Calculated properties

| compound | space group | case | theory | remark | electron-phonon resistivity at 373 K along [100] [micro-ohm cm] | electron-phonon resistivity at 373 K along [010] [micro-ohm cm] | ρ<sub>ph</sub> along the c axis at 373 K [micro-ohm cm] | phonon-limited electrical resistivity at 373 K, averaged over directions [micro-ohm cm] |
|---|---|---|---|---|---|---|---|---|
| InNi<sub>2</sub>Lu<sub>2</sub> | Cmmm | with the a axis shorter than b | RPBE + Boltzmann transport | the same calculation in r2SCAN missed its lab check | 14.4 | 40.9 | 17.0 | 19.6 |